DFT results

pseudomorphic Si0.5Ge0.5 on Si(001), Si atom (bonded to 1 H at 1.61 Å, 1 Si at 2.31 Å and 3 Ge at 2.36 to 2.62 Å; bonded to the added H; 8.0 Å into the Si0.5Ge0.5 from the other interface) at interstitial H (charge -1; 7.9 Å into the Si0.5Ge0.5 from the interface) in a stack by hybrid DFT (HSE06) (remark: one small model of the interface) => intrinsic-atomic-orbital (IAO) charge of Si (ground state) 0.14 e
bare NiAl(110) surface, ordered monolayer of the amine C10H6F17N (R-NH2 → RNH2*, R = 1H,1H,2H,2H-perfluorodecyl) by optB88-vdW on rev-vdW-DF2 geometries (remark: this kind of calculation missed its lab check) => packing density with the lowest energy per molecule (out of 2.47, 2.89 and 3.46) 2.89 molecules/nm²
Ni/ML-WSe$_2$ (single adatom) at 3% biaxial tension by transition-state theory on r²SCAN+rVV10 (remark: this method missed its lab check on barriers; the adatom is metastable, as it's lower once it enters or rearranges the surface) => rate per path of hopping in the easiest direction (25 °C) 8.4e-05 s⁻¹, rate per path of hopping in the easiest direction (100 °C) 0.20 s⁻¹, rate per path of hopping in the easiest direction (250 °C) 1400 s⁻¹, rate per path of hopping in the easiest direction (400 °C) 190000 s⁻¹
RuCp2 adsorbed on Al-terminated RuAl(100) precovered with 2.5 (Cp) per nm², 1.61 nm² cell by optB88-vdW//rev-vdW-DF2 (remark: the same calculation in rev-vdW-DF2 missed its lab check on clean surfaces) => adsorption energy (negative if bound) -0.82 eV, change in adsorption energy from the clean surface (positive if weaker) -0.20 eV
molybdenite (moly disulfide) (P6$_3$/mmc, hexagonal), N-for-S substitution neighboring a C-for-S substitution, 2H phase, experimental lattice constants, charge state -1, C_3v symmetry by hybrid DFT (HSE06) => bond length C-N (at the defect) 1.529 Å
HI* dissociation to H* and I* on the Al-terminated Ni$_2$Al$_3$(10$\bar{1}$1) surface by RPBE//rev-vdW-DF2 (remark: not checked against measurements) => reaction energy (each species adsorbed separately) -2.21 eV
gas-phase dissociative ionization e⁻ + WCl5(NMe3) → WCl4(NMe3)⁺ + Cl + 2 e⁻ by PBE0-D3(BJ)//ωB97X-D3(BJ) (remark: not checked against measurements) => thermochemical threshold energy at 0 K 9.88 eV
clean β-Ga$_2$O$_3$(010) surface, C atom (in C2H5; bonded to 2 H and C, and to Ga of the surface) of reacted AlEt3 (split into C4H10Al (on Ga and O) and C2H5 (on Ga)), surface concentration Γ = 0.73 nm⁻² by HSE06 ΔSCF on r²SCAN+rVV10 geometries (remark: not checked against measurements; the surface is metastable, as it has a lower form; other products may be lower) => core-level C 1s binding-energy shift (relative to C bonded to 2 H, C and Al in gaseous AlEt3) 0.00 eV